First-principles data

compound & system & theory & remark & result \\
\hline
a-Hf₂Si₂O₅N₂ & reaction Si-O + HCl → Si-Cl + H-O of one molecule with one Si-O bond, mean value for 3 representative bonds & rev-vdW-DF2 on r²SCAN+rVV10 geometries & the same calculation in r2SCAN+rVV10 missed its lab check on reaction energies; a learned potential made the glass; the search is unsure in glasses with a metal; many such bonds gave no path; at some sites the attacked bond doesn't fully break & reaction energy relative to the gas-phase molecule and the pristine glass (negative = exothermic) 2.11 eV \\
reaction Co(cyclo[C(CHCH3)CHCHCHCH])* → Co* + cyclo[C(CHCH3)CHCHCHCH]* on Co/Si-terminated CoSi2(110) & - & RPBE//rev-vdW-DF2 & this method puts whole depositions too far uphill; the surface itself rearranges & reaction energy relative to isolated adsorbed species, without coadsorbate interactions -0.42 eV \\
otherwise clean germanium(001)-2×1, strained by −1.5% in-plane & reaction BH2* → BH* + H* (decomposition of an adsorbed fragment; the group's H moves to a surface Ge atom that is three or more bonds from its site, and its B atom bonds to a surface Ge atom that is two bonds from its site) at the two atoms of one dimer (Ge-BH2 and Ge-H), 2.48 nm² surface cell & rev-vdW-DF2//r²SCAN+rVV10 & not checked against measurements; a state with two lone dangling bonds may have a lower, spin-polarized form; the surface rearranged as it relaxed & E_rxn 0.77 eV \\
bare Rh(111) & reaction AlMe2(OiPr) → AlMe(OiPr)* + Me* (dissociative adsorption), 0.99 nm² cell & r²SCAN+rVV10 & not checked against measurements; r2SCAN+rVV10's magnetism here may be an artefact & E(product) − E(separated reactants) -2.82 eV; energy of reaction from isolated reactants to product, at the best site identified -2.87 eV \\
NH₃* → NH₂* + H* on Ir(111) already carrying 2.9 × 10¹⁴ CH₂CHCH₂/cm² & surface cell area 1.03 nm² & RPBE//rev-vdW-DF2 & not checked against measurements & reaction energy relative to isolated adsorbed species, without coadsorbate interactions 0.08 eV \\
amorphous HfO₂ with 6.7×10¹⁴ F atoms/cm² & etch step *HfF5 + *O + HF(g) + HF(g) → *HfF5-F + *O-H + HF(g) (HF splitting its H-F bond over HfF5 and O, with a second HF as the proton's relay), at a site where one Hf atom starts bonded to F at 1.89, F at 2.06, F at 2.09, F at 2.15, F at 2.16, O at 1.96 Å, 1.19 nm² cell & rev-vdW-DF2//r²SCAN+rVV10 & not checked against measurements; an adsorbed atom ends beneath the surface; one patch of a glass that a learned potential made; one site of one small amorphous model; the surface is metastable, as it has a lower form & minimum ΔE_rxn over the sites sampled (separated reactants → separated products) -0.67 eV \\
β-Si₃N₄(0001) with surface group densities of 6.0 nm⁻² for NH₂ and 6.0 nm⁻² for NH & etch step (*N)2Si(OH)2 + HF(g) → (*N)SiF(OH)2 + *NH (HF breaking the Si-N back bond; once the site has reacted with 1 H2O; the site also has a dative bond to *NH2), 1.50 nm² surface cell & RPBE//r²SCAN+rVV10 & not checked against measurements; includes the relief of any strain from the step before; other bonds change too & energy change on forming the product from the separated reactants -1.91 eV \\
clean m-ZrO₂(001) & etch step *OH + *OH → *O + H2O(g) (H2O forming from OH and a neighbouring OH; once the site has reacted with 2 HBr), 1.07 nm² surface cell & rev-vdW-DF2//r²SCAN+rVV10 & not checked against measurements; the initial surface may have a lower form; the surface is metastable, as it has a lower form & reaction energy including product desorption 1.21 eV \\
adsorbed HCOOH → adsorbed CHOH + adsorbed O on Ru(0001) bearing 3.1 Me-amd ligands per nm² & 1.59 nm² cell, Me-amd: N,N'-dimethylacetamidinate & RPBE//rev-vdW-DF2 & not checked against measurements; an adsorbed state may be short-lived & reaction energy relative to isolated adsorbed species, without coadsorbate interactions 0.15 eV \\
a-Y₂O₃ & reaction Y-O + HCl → Y-Cl + H-O of one molecule with one Y-O bond, one 2.27 Å Y–O bond selected for low product energy, attacked Y with 7 O neighbours, leaving O with 4 Y neighbours at 93°, 123° and 133° to the bond & PBE0-D3(BJ) on r²SCAN+rVV10 geometries & the same calculation in r2SCAN+rVV10 missed its lab check on reaction energies; a learned potential made the glass; other bonds change too; the search is unsure in glasses with a metal; the molecule falls apart with no barrier; the attacked bond doesn't fully break; includes a lasting rearrangement of the glass; includes a settling of the glass itself & reaction energy relative to the gas-phase molecule and the pristine glass (negative = exothermic) -2.43 eV \\
surface reaction SiH₂Cl₂* → SiH₂Cl* + Cl* on silicon-terminated NiSi₂(111) precovered with 5.2 CH₂CHCH₂/nm² & surface cell area 1.15 nm² & rev-vdW-DF2 & not checked against measurements; the surface itself rearranges; the layer has a lower arrangement that the search missed; the search may have missed a lower arrangement of the layer & reaction energy relative to isolated adsorbed species, without coadsorbate interactions -0.46 eV \\
the reaction Al(CH3)3* → Al(CH3)2* + CH3* on Al/Ni-terminated NiAl(110) precovered with 7.5 CH3 per nm² & 0.94 nm² cell & rev-vdW-DF2 & this method puts whole depositions too far uphill; the layer rearranges into a higher form than its reference, and a lower one may exist; an adsorbed state may be short-lived; the layer rearranges into a lower form than its reference; the layer has a lower arrangement that the search missed & reaction energy relative to isolated adsorbed species, without coadsorbate interactions 0.26 eV \\
amorphous SiO₂ with 4.1 OH/nm² & reaction O-H* + O-TiI3* → (O)2TiI2* + HI (later ligand exchange; following O-H* + TiI4 → O-TiI3* + HI; the grafted Ti is bonded to one O and one OH of the surface), 1.45 nm² surface cell & r²SCAN+rVV10 & not checked against measurements; one patch of a glass that a learned potential made & ΔE_rxn (separated products) 0.44 eV; energy of reaction to the adsorbed products (desorption not included) 0.17 eV; desorption energy of the gaseous product 0.27 eV \\
fluorinated α-Al2O3(0001), with 10.2 F per nm² & ligand transfer F* + AlCl(CH3)2 → CH3* + AlFCl(CH3), which hands CH3 to a top Al atom (originally bonded to 2 O and 2 F; already with 1 CH3 in place of as many F), 1.37 nm² cell & HSE06-D3(BJ)//r²SCAN+rVV10 & not checked against measurements; the ligand ends on another atom; the starting surface has a lower form & E_rxn, isolated reactants to isolated products -0.26 eV; product desorption energy 0.07 eV \\
Cu–CF₂C(O)CHC(CF₃)O bond cleavage in Cu(CF₂C(O)CHC(CF₃)O)*, giving Cu* and CF₂C(O)CHC(CF₃)O*, on Al/Cu-terminated η2-CuAl(001) (axes b < c < a) & - & rev-vdW-DF2 & this method puts whole depositions too far uphill & reaction energy relative to isolated adsorbed species, without coadsorbate interactions -0.22 eV \\
SiICH₃* → CH₃* + SiI* on the Si-terminated HfSi(210) surface (b < c < a) & - & optB88-vdW//rev-vdW-DF2 & not checked against measurements & reaction energy relative to isolated adsorbed species, without coadsorbate interactions 0.76 eV \\
SiOₓ (amorphous, x = 1.5, cell formula Si₄₄O₆₆) & reaction Si-O + NH3 → Si-NH2 + H-O of one molecule with one Si-O bond, one site chosen for a low TS energy: bond length 1.63 Å, Si under attack bound to 3 O and 1 Si, departing O bound to 2 Si, ∠Si–O–Si = 157° & r²SCAN on r²SCAN+rVV10 geometries & the same calculation in r2SCAN+rVV10 missed its lab check on reaction energies; the glass is a bond-switching model & reaction energy relative to the gas-phase molecule and the pristine glass (negative = exothermic) 0.82 eV \\
a-As₂Se₃ & reaction As-Se + NH3 → As-NH2 + H-Se of one molecule with one As-Se bond, one representative site, d(As–Se) = 2.41 Å, ∠As–Se–As = 94°, attacked As bound to 3 Se, leaving Se to 2 As & r²SCAN+rVV10 & this method missed its lab check on reaction energies; a learned potential made the glass & reaction energy relative to the gas-phase molecule and the pristine glass (negative = exothermic) 1.22 eV \\
surface site with coordination number 5 on α-AlF₃(011̄2) & ligand transfer F* + TiCl4 → Cl* + TiFCl3, which hands Cl to a top Al atom (originally bonded to 5 F; already with 2 Cl in place of as many F), 1.92 nm² surface cell & r²SCAN+rVV10 & not checked against measurements; other bonds change too; the ligand ends on another atom & E_rxn, isolated reactants to isolated products 0.04 eV \\
bond-breaking step that turns adsorbed CH₂OH into adsorbed CHOH plus hydrogen adatom on Hf/N-terminated HfN(100) & - & optB88-vdW//rev-vdW-DF2 & not checked against measurements & reaction energy relative to isolated adsorbed species, without coadsorbate interactions 0.99 eV \\
GaN(0001) with three F for every four top Ga atoms & ligand transfer F* + Hacac → acac* + HF, which hands acac to a top Ga atom (originally bonded to 3 N and 3 F), 1.40 nm² surface cell & rev-vdW-DF2//r²SCAN+rVV10 & not checked against measurements; other bonds change too; the polar slab has an unscreened field & ΔE_r from the lowest-energy bound state found to the separated products 1.29 eV \\
bare Ta(110) surface & reaction Ti(NMe2)4 → Ti(NMe2)3* + NMe2* (dissociative adsorption), 1.23 nm² surface cell & RPBE//r²SCAN+rVV10 & not checked against measurements & energy of reaction from isolated reactants to product, at the best site identified -0.59 eV \\
the reaction SiH3CH3* → CH3* + SiH3* on Ni-terminated δ-Ni2Si(100) (axes b < a < c) precovered with 13.4 Si per nm² & 1.05 nm² cell & rev-vdW-DF2 & not checked against measurements; the surface itself rearranges & reaction energy relative to isolated adsorbed species, without coadsorbate interactions -1.29 eV \\
surface step PtF₆* + Si* → PtF₅* + SiF* on the (111) face of platinum & - & r²SCAN+rVV10//rev-vdW-DF2 & this method puts whole depositions too far uphill & reaction energy relative to isolated adsorbed species, without coadsorbate interactions -2.93 eV \\
monolayer MoSe2 & etch step F2(g) → 2 F (together on 1 Se) (F2 breaking its F-F bond), 1.51 nm² cell & r²SCAN+rVV10 & not checked against measurements & energy change on forming the product from the separated reactants -2.18 eV \\
a-GeSe₂ & reaction Se-Se + H2 → Se-H + H-Se of one molecule with one Se-Se bond, mean value for 2 representative bonds & PBE0-D3(BJ) on r²SCAN+rVV10 geometries & the same calculation in r2SCAN+rVV10 missed its lab check on reaction energies; a learned potential made the glass & reaction energy relative to the gas-phase molecule and the pristine glass (negative = exothermic) -0.07 eV \\
reaction C₂H₂* → 2 CH* on Al/Co-terminated CoAl(110) precovered with 4.4 CO per nm² & surface cell area 0.91 nm² & r²SCAN+rVV10//rev-vdW-DF2 & not checked against measurements; the energy of spin polarization is rev-vdW-DF2's; the slab's lower magnetic state isn't used & reaction energy relative to isolated adsorbed species, without coadsorbate interactions 0.67 eV \\
amorphous hydrogenated silicon carbide (a-SiC:H) containing 42 at.% hydrogen (Si₄₀C₄₄H₆₀ model) & reaction Si-Si + H2S → Si-SH + H-Si of one molecule with one Si-Si bond, local environment of one typical 2.31 Å bond: 1 H, 2 C and 1 Si around the attacked Si, 2 C and 2 Si around the departing Si, with angles of 103°, 113° and 114° to the bond at the latter & r²SCAN on r²SCAN+rVV10 geometries & the same calculation in r2SCAN+rVV10 missed its lab check on reaction energies; the glass is a bond-switching model & reaction energy relative to the gas-phase molecule and the pristine glass (negative = exothermic) 1.38 eV \\
the reaction SiClCH3* → SiCH3* + Cl* on Si/Ti-terminated C54-TiSi2(131) (axes a < b < c) & - & optB88-vdW//rev-vdW-DF2 & not checked against measurements & reaction energy relative to isolated adsorbed species, without coadsorbate interactions -0.98 eV \\
CF₃C(O)CHC(CF)O* → CF₂C(O)CHC(CF)O* + F* on Al/Cu-terminated θ-CuAl₂(101) & - & r²SCAN+rVV10//rev-vdW-DF2 & not checked against measurements & reaction energy relative to isolated adsorbed species, without coadsorbate interactions -0.86 eV \\
amorphous La2O3 & reaction La-O + HBr → La-Br + H-O of one molecule with one La-O bond, lowest found in a search over such bonds & r²SCAN on r²SCAN+rVV10 geometries & the same calculation in r2SCAN+rVV10 missed its lab check on reaction energies; a learned potential made the glass; the search is unsure in glasses with a metal; the attacked bond doesn't fully break & reaction energy relative to the gas-phase molecule and the pristine glass (negative = exothermic) -2.45 eV \\
reaction Al(iPr-amd)I* → AlI* + iPr-amd* on Al-terminated Ni2Al3(10-11) & iPr-amd: N,N'-diisopropylacetamidinate & rev-vdW-DF2 & this method puts whole depositions too far uphill & reaction energy relative to isolated adsorbed species, without coadsorbate interactions -0.18 eV \\